DFT results

r²SCAN run on rhombohedral BaTi4S8 (R-3m), V_Ti^{0} (site 1 of 2), 26-atom supercell finished: mean outward relaxation of the nearest neighbours around the defect = -0.022 Å, largest atomic shift in the host crystal = 0.205 Å